## tBuCOOH adsorbed on amorphous SiO2 with 4.1 F per nm², coverage 0.69 per nm², intact
r2SCAN+rVV10 results
remark: one small patch, and a learned potential made the glass; the surface is metastable, as it has a lower form
deformation energy of the surface: 0.06 eV
deformation energy of the adsorbate: 0.02 eV
interaction energy between the deformed adsorbate and the deformed surface: -0.76 eV
non-local van der Waals contribution to the adsorption energy: -0.41 eV

## OH adsorbed on amorphous Al2O3 with 7.2 OH per nm², coverage 0.90 per nm², intact
r2SCAN+rVV10 results
remark: one small patch, and a learned potential made the glass; the surface is metastable, as it has a lower form; at best metastable, as a reacted form is lower in r2SCAN+rVV10
deformation energy of the surface: 0.45 eV
deformation energy of the adsorbate: 0.00 eV
interaction energy between the deformed adsorbate and the deformed surface: -1.55 eV
non-local van der Waals contribution to the adsorption energy: -0.09 eV
ΔZPVE upon adsorption: 0.12 eV
highest harmonic vibrational frequency of the adsorbate: 3769 cm⁻¹